Formula & Symmetry & Method & Remark & Mean electron mass [m_e] \\
\hline
B$_{3}$PAsSb & #44 & rSCAN & - & 0.33 \\
MgAg$_{2}$SiSe$_{4}$ & #82 & DFT-LDA & - & 0.12 \\
CdN$_{6}$ & #5 & optB88-vdW & doubtful & 0.77 \\
BiSbSe$_{2}$Te & #8 & r2SCAN+D3(BJ) & - & 0.24 \\
BGa3Al4N8 & P3m1 & mTASK & - & 0.26 \\
Al$_{3}$SbAs$_{2}$ & #119 & r2SCAN meta-GGA & doubtful & 0.34 \\
LaAg$_{5}$F$_{8}$ & #119 & r2SCAN meta-GGA & - & 0.55 \\
Ag2CaCl4 & C2/m & DFT (PBEsol) & - & 0.41 \\
Ti2Pt2GeSn & R3m & rSCAN & - & 0.60 \\
Ti4Pt4SnSi3 & P-43m & DFT-LDA & - & 0.57 \\
ordered Bi2S0.5Se0.5Te2 & No. 6 & DFT-LDA & - & 0.11 \\
InAl$_{5}$As$_{3}$P$_{3}$ & #156 & r2SCAN meta-GGA & - & 0.33 \\